First-principles data

Al5Ti3 (space group No. 47), uniaxial ε_[100] = +2%, ε_⊥ = 0 / SevenNet-l3i5 (machine-learned potential) / strain energy per atom: 3.046 meV/atom / uniaxial tensile stress (negative in compression): 3.005 GPa
ordered In0.5Ga0.5S, two-dimensional (2D) nanosheet / PBE0@PBE / E_vac − E_CBM: 3.81 eV
Al3As2Sb (space group No. 119) / AM05 (remark: doubtful) / ε_∞ (isotropic average): 10.55 / long-wavelength index of refraction (isotropic average): 3.248
MgCdSn2O4 (space group P3m1), on the lattice of MgCdZn2O4 / PBE (remark: doubtful) / electronic density of states near the Fermi level (within about 0.4 eV): 0.134 states/eV per atom
BaO6PbZr2 (space group No. 8), -2.25% (100) biaxial strain, out-of-plane dimension fixed / mBJ / effective mass of electrons: 0.70 m_0
Na6OTe5 (space group No. 157) / PBEsol / formation enthalpy: -0.73 eV atom⁻¹
CHfMo (space group No. 157) / PBEsol / electronic density of states near the Fermi level (within about 0.2 eV): 0.580 states/eV per atom
AgCo (space group No. 221) / WC / formation enthalpy: 0.55 eV atom⁻¹
Ag6Al5InO12 (space group No. 162) / HSE06@PBE / computed E_g^dir: 2.684 eV
Pb2GaBiO6 (space group P4/mmm) / PBEsol (remark: doubtful) / electronic density of states near the Fermi level (within about 0.2 eV): 0.095 states/eV per atom
CLi (space group No. 71), (001) biaxial strain, ε = -1% / PBE / effective mass of electrons: 0.59 m_0
Fe4Ni (space group No. 139) / PBE / electronic density of states near the Fermi level (within about 0.2 eV): 0.799 states/eV per atom / spin polarisation in the vicinity of the Fermi level: -25.77 % / max. atomic spin moment m_s: 2.474 μB
thallium bismuth telluride (space group No. 166) / PBEsol (remark: without LO-TO splitting) / highest optical phonon frequency at Γ: 108 cm⁻¹
B2CoFeNi2 (space group No. 42), -1.2% strain applied along the [010] axis / PBEsol / average volume per atom: 8.5 Å³ per atom
Ti2HfMoC4 (space group C2/m) / r2SCAN / unit cell dimension a: 10.34 Å / b: 3.122 Å / cell parameter along the c axis: 5.404 Å / theoretical density: 8.092 g/cm^3 / avg. NN distance r_NN: 2.179 Å / β (conventional cell): 100.2 °
InGa3Se3S (space group P3m1), at 2 GPa / PBE+D3 / effective mass of electrons: 0.11 m_0
double perovskite strontium magnesium tungstate (space group No. 87), +1.6% strain applied along the [001] axis / PBEsol (remark: doubtful) / hole conductivity effective mass (directional harmonic mean): 2.078 m_0
zirconium silicon sulfide (space group No. 129), (001) biaxial strain, ε = -0.5% / LDA / lowest q = 0 optical phonon frequency ν_opt (minus sign if imaginary): 137.3 cm⁻¹
CoEuInSn3 (space group No. 65) / PBE+U / formation enthalpy: -0.17 eV atom⁻¹
ordered Mg0.5Zn0.5O (space group No. 166), -0.5% strain applied along the [11-20] axis / MACE-MPA-0 (machine-learned potential) / strain energy per atom: 0.176 meV/atom / uniaxial tensile stress (negative in compression): -1.145 GPa
K4P2Zn (space group No. 20), (001) biaxial strain, ε = +1.5% / TPSS / computed bandgap: 1.30 eV
La2LuO6Sc (space group No. 6) / PBE / unit cell dimension a: 6.162 Å / b: 3.871 Å / cell parameter along the c axis: 6.215 Å / theoretical density: 6.680 g/cm^3 / avg. NN distance r_NN: 2.197 Å / β (conventional cell): 95.26 °
chalcopyrite CuGaTe2 (space group I-42d) / PBE+D3 / average volume per atom: 27.8 Å³ per atom
O2SrTeZr (space group No. 123) / GW (G₀W₀@PBEsol) / computed bandgap: 2.27 eV